DFT results

We ran PBEsol ΔSCF on r²SCAN+rVV10 geometries on a Br atom (bonded to Ti, and to 2 Cu of the surface; one of 2 alike) of intact adsorbed TiBr4 on clean Cu(111) surface (θ = 1.14 nm⁻²) (remark: not checked against measurements) and found that its BE(Br 3d5/2) + Φ(adsorbate-free surface) − BE(Br 3d5/2, Br bonded to Ti in TiBr4 gas) is -2.05 eV.

We ran HSE06 on a native oxygen interstitial in IGZO (P2/m) (Ga and Zn ordered in rows, charge -1, spin 1/2, about Cs symmetry, nucleus: O with 1 Ga at 1.92 Å, 2 Zn at 1.95 to 1.96 Å and 1 O at 2.08 Å, part of the defect and with the most spin) (remark: this charge is never the stable one; the state is in doubt) and found that its net p-electron spin within the atom's projector augmented-wave sphere is 0.427 electrons.

When an ordered monolayer of the sulfonic acid C6H6O3S (R-SO3H → RSO3* + H*, R = phenyl, H* on a surface anion) on clean (001) surface of monoclinic WO3 is calculated with r²SCAN+rVV10 on rev-vdW-DF2 geometries (remark: this kind of calculation missed its lab check; at one density or more, protons moved, so the layer isn't quite the equation's product), the energetically most favourable coverage on a per-molecule basis, of 1.84 and 3.69 is 3.69 molecules/nm².

We ran ωB97X-D3(BJ) on the gas-phase reaction SiCl(CH3)3 + Si(CH3)(OSiH3)3 → Si(CH3)4 + SiCl(OSiH3)3 (second reactant: a molecular model of a methyl; surface modeled: a low-k organosilicate) (remark: another of the model's groups binds in the highest saddle, which may lie too low) and found that its entropy of the singlet transition state for step 2 of 2 relative to the separated reactants at 298 K and 1 bar is -188.5 J/(mol K) and its change in zero-point energy from the free reactants to the transition state of step 2 of 2 on the singlet surface is 2.8 kJ mol⁻¹.

We ran RPBE on N at the Σ5 (210)[001] symmetric tilt grain boundary in bcc Mo (GB solute coverage = 1.13 atoms nm⁻²) (remark: the same calculation in r2SCAN missed its lab check) and found that its E_seg at the most stable site (reference: most stable site in bulk Mo, negative = bound) is -2.06 eV.

We ran r²SCAN+rVV10 with HSE06 band edges on a zirconium substitutional on cadmium in hexagonal cadmium(II) sulfide (atoms exchanged with reservoirs of the pure elements) (remark: not checked against measurements) and found that its formation energy for E_F in the middle of the band gap is -2.05 eV and its most stable charge state with the Fermi level at midgap is 2 e.

When gaseous B(tBu)Cl2 (name: (tert-butyl)dichloroborane) is calculated with PBE0-D3(BJ)//ωB97X-D3(BJ) (remark: not checked against measurements), the electron affinity (adiabatic) is 0.28 eV and the anion vertical detachment energy is 1.32 eV.

When the band of the wag of H bonded to B and Si (mixed with the motion of the slab's own bonds; twist of BH2 bonded to two Si; one mode per cell) at the reacting site after the step B2H6(g) → BH3* + BH3(g) (at the two atoms of one dimer (bare Si and bare Si)) on otherwise H-terminated Si(001)-2×1 (2.4 nm² supercell) is calculated with r²SCAN+rVV10 (remark: the product may have lower forms; less sure, as it couples to atoms that were held), the ν̃_harm is 474 1/cm and the harmonic frequency with H replaced by D is 412 1/cm.

We ran HSE06 on hydrogen interstitial near the heterointerface of an amorphous HfO2 film on amorphous SiO2 (amorphous HfO2 layer, 5.5 Å away from interface 2, bonded to 1 oxygen when the charge is +2 and to 3 hafnium when it is -1) (remark: one site in one model) and found that its net spin polarization N↑ − N↓ in charge state +1 is 0.00 Bohr magnetons, its closest-neighbor bond length of the H atom, to O, charge state +1 is 0.991 Å and its IAO partial charge on H (charge state +1) is 0.37 e.

When perovskite SrTiO3 with 2 La for Sr and 2 Al for Ti in 8 formula units (one quasi-random cell, stress-free, space group Cm, pseudocubic axes a ≤ b ≤ c) is calculated with PBEsol (remark: not checked against measurements; functionals disagree on whether it's polar; the cell is polar, so this may be a frozen ferroelectric's response; omits the quantum motion that keeps real SrTiO3 non-polar; includes local shifts around the defects), the formal-charge ionic polarization is 2.3 μC/cm².

When the gas-phase dissociation Pt(acac)2⁺ → Pt(acac)⁺ + acac (acac: acetylacetonato) is calculated with ωB97M-V//ωB97X-D3(BJ) (remark: not checked against measurements), the reaction energy for dissociation at 0 K is 4.33 eV.

When gaseous Sn(OH)(dmamp) (name: (1-dimethylamino-2-methyl-2-propoxo)(hydroxo)tin) is calculated with B2GP-PLYP-D3(BJ)//ωB97X-D3(BJ) (remark: not checked against measurements), the VIE is 8.26 eV, the adiabatic ionization energy (AIE) is 7.77 eV, the adiabatic electron affinity (AEA) for forming the rearranged anion is -0.07 eV and the vertical detachment energy of the rearranged negative ion is 1.01 eV.

When the aqueous cleavage of the Si-Si bond of SiH(OSiH3)(SiH3)-SiH3 (a cluster model of silicon's native oxide) by HF2⁻ (3 further explicit waters, etchant at 1 mol/L, associative path) is calculated with r²SCAN-D4/SMD//B3LYP-D4 (remark: this method missed its lab check; no saddle was found, so a constrained structure stands in for it), the Gibbs free energy change at 25 °C from the separated reactants to transition state 1 (Si-F bond-forming step) is 80.8 kJ mol⁻¹.

We ran LAK on r²SCAN geometries on an O atom (bonded to 3 In and 1 Zn; 3.30 Å from the defect) at an O vacancy (charge +2; the missing O was bonded to 1 In, 1 Ga and 2 Zn; nearest metals Zn at 1.9 Å, Ga at 2.0 Å, In at 2.0 Å, Zn at 2.7 Å and Zn at 3.7 Å) in amorphous In-Ga-Zn oxide (In:Ga:Zn = 2:1:1) (remark: such values missed their lab check; a learned potential made the glass; includes a lasting rearrangement of the glass) and found that its ¹⁷O quadrupolar coupling constant C_Q is 1.62 MHz.

We ran r2SCAN on a complex of a fluorine substitutional on oxygen and an oxygen vacancy in monoclinic hafnium dioxide (P21/c) (4-fold Hf-coordinated O site (mean distance 2.20 Å) and 3-fold Hf-coordinated O site (mean distance 2.08 Å), total magnetic moment 0 μB for q = +1 and 1 μB for q = 0) (remark: this method missed its lab check) and found that its charge-state transition level (+/0) referenced to the VBM is 4.15 eV and its donor ionization energy (+/0) is 0.43 eV.

We ran r²SCAN+rVV10 on rescaled rev-vdW-DF2 geometries on the Si-terminated IrSi(011) slab with Mg substituted at one Si site 2.7 Å below the surface (indices refer to a cell with b < a < c) (remark: the same calculation in rev-vdW-DF2 missed its lab check on pure metals) and found that its formation energy of substitutional Mg on the Si site (referenced to the elemental solids) is 1.29 eV.